First-principles data

Task: estimate the optB88-vdW//rev-vdW-DF2 result for the reaction MoCl* → Mo* + Cl* on Mo(110) precovered with 14.3 Si per nm² (1.12 nm² cell) (remark: this method puts whole depositions too far uphill; the surface itself rearranges).
Answer: reaction energy relative to isolated adsorbed species, without coadsorbate interactions 0.12 eV

Task: estimate the rev-vdW-DF2 result for substitutional W on the Mo site next to S vacancy in freestanding 2H-MoS2 monolayer (remark: a lower bound, as the guest's own compounds aren't counted; not checked against measurements).
Answer: E_f (q = 0, Mo-rich, μ_W = μ(bcc W)) 1.67 eV and E_f (q = 0, S-rich, μ_W = μ(bcc W)) 0.34 eV